Q: What does MACE-MPA-0 (machine-learned potential) give for Nb<sub>4</sub>V<sub>2</sub>Mo<sub>3</sub> (P-3m1, trigonal) (remark: without LO-TO splitting)?
A: The highest phonon wavenumber at q = 0 (without LO–TO splitting) is 241 1/cm.

Q: What does MACE-MPA-0 (machine-learned potential) give for Ag2HgGeS4 (I-4) (remark: without LO-TO splitting)?
A: The highest phonon wavenumber at q = 0 (without LO–TO splitting) is 327 1/cm.